Simulation summary

Within transition-state theory on optB88-vdW//r2SCAN+rVV10, the reaction [C6H6N]* + Ru(EtCp)2 → EtCp* + [C6H6N]Ru(EtCp) (Ru(EtCp)2 = bis(ethylcyclopentadienyl)ruthenium) at a full inhibitor layer of aniline (bound by aniline + OH* → C6H6N* + H2O; 4.6 per nm²), less one molecule per cell, on hydroxylated monoclinic HfO2(-111), with 2.3 terminal OH and 2.3 bridging OH per nm² (1.31 nm² cell, gas at 10 Pa) (remark: not checked against measurements; from a constrained structure, not a true saddle; with estimated vibrations) is found to have a log10 of the rate constant of the reaction from the adsorbed state in s⁻¹ (250 °C) of -49.4.
Within transition-state theory on ωB97M-V//r2SCAN+rVV10, the reaction O-[C3H9Si]* + Mn(iPr-amd)2 → O-Mn(iPr-amd)* + [C3H9Si]iPr-amd (Mn(iPr-amd)2 = bis(N,N'-diisopropylacetamidinato)manganese) at a full inhibitor layer of (dimethylamino)trimethylsilane (bound by SiMe3(NMe2) + H* → SiC3H9* + C2H7N; 2.8 per nm²) on amorphous SiO<sub>2</sub> with 4.1×10¹⁴ OH/cm² (surface cell area 1.45 nm², p = 10 Pa) (remark: not checked against measurements; a higher saddle may lie on the way; an unconfirmed saddle; one patch of a glass that a learned potential made; the slab has a lower form; with estimated vibrations) is found to have a log10 of the rate constant of the reaction from the adsorbed state in s⁻¹ (250 °C) of -21.5.
The reaction Ru(tmm)(CO)3 → Ru(tmm)(CO)2* + CO* (Ru(tmm)(CO)3 = tricarbonyl(trimethylenemethane)ruthenium) at a full inhibitor layer of butyltrihydroxysilane (bound by Si(nBu)(OH)3 → SiC4H11O3* + ½ H2; 5.4 per nm²), less one molecule per cell, on Cu(111) (clean surface) (surface cell area 1.48 nm², p = 10 Pa) was studied in transition-state theory on optB88-vdW//r2SCAN+rVV10 (remark: not checked against measurements; a lower path may exist; a surface atom is drawn up, over an unknown barrier; from a constrained structure, not a true saddle; its electronic state is in doubt; the inhibitors move aside, over an unknown barrier; the reference layer relaxed to a lower form; with estimated vibrations), where its log10 of the rate constant of the reaction from the adsorbed state in s⁻¹ (250 °C) equals -24.3.
Within transition-state theory on rev-vdW-DF2//r2SCAN+rVV10, the reaction AlHMe2 → C2H6Al* + H* (by C-H scission, on the surface's metal atoms; AlHMe2 = hydridodimethylaluminium) at a full inhibitor layer of butanethiol (bound by BuSH → C4H9S* + ½ H2; 5.6 per nm²) on pristine TiN(100) (surface cell area 1.78 nm², p = 10 Pa) (remark: not checked against measurements; an unconfirmed saddle; its electronic state is in doubt; other bonds change too; the inhibitors move aside, over an unknown barrier; the reference layer relaxed to a lower form; with estimated vibrations) is found to have a log10 of the rate constant of the reaction from the adsorbed state in s⁻¹ (250 °C) of -11.0.